First-principles data

We ran HSE06 on the Mg-Co-In compound MgCo2In in No. 225 and found that its density of electronic states g(E) within roughly 0.2 eV on either side of the Fermi level is 0.303 states/eV per atom and its average electron speed at the Fermi level is 7.362 10⁵ m/s.
When AsClI2Mg2Zn in No. 6 is calculated with PBEsol, the formation energy is -0.92 eV/atom.
When CN3Nb4 in No. 38 is calculated with HSE06, the atomic volume is 10.8 A^3/atom.
We ran WC on Au2K6SSe3 in No. 146 (remark: doubtful) and found that its mh* (harmonic average over directions) is 2.605 m0.
We ran HSE12s on the Sr-Mg-Hf-Pt compound SrMgHfPt2 in No. 119 and found that its density of electronic states g(E) within roughly 0.2 eV on either side of the Fermi level is 0.528 states/eV per atom.
When Ag3LiSSe3Ti in No. 160 is calculated with PBEsol, the mh* (harmonic average over directions) is 0.557 m0, the Hill shear modulus is 13.54 GPa, the Hill Young's modulus EH is 36.09 GPa, the highest phonon frequency at q = 0 for the cell used in the calculation is 355.1 cm-1, the ν_VRH is 0.333 and the longitudinal wave velocity of the polycrystalline aggregate is 3.276 km s⁻¹.
When the W-Zn-Al compound WZnAl2 in No. 119 is calculated with PBEsol, the bulk modulus B is 159 GPa.
When the Ta-Nb-Mo compound TaNb3Mo4 in No. 47 (uniaxially strained by -0.8% along [010]) is calculated with HISS, the atomic volume is 16.4 A^3/atom.